Simulation summary

formula & space group & method & result \\
\hline
CaCuZn & Imm2 & r2SCAN & ΔEf -0.20 eV/atom \\
YNiC & P4_2/mmc & r2SCAN & L* value 72; color coordinate a* -2; CIELAB yellow-blue coordinate b* 1; CIELAB chroma C* 3 \\